DFT results

At the r²SCAN level, Ru3NbTi2 (P4/mmm, tetragonal) shows an electron occupation of the 3d subshell per titanium atom of 2.7, an EF-referenced center of mass of the occupied Ti 3d partial DOS of -3.04 eV, an electron occupation of the 4d subshell per niobium atom of 4.1, an EF-referenced center of mass of the occupied Nb 4d partial DOS of -3.35 eV, an electron occupation of the 4d subshell per ruthenium atom of 7.3 and an EF-referenced center of mass of the occupied Ru 4d partial DOS of -3.38 eV.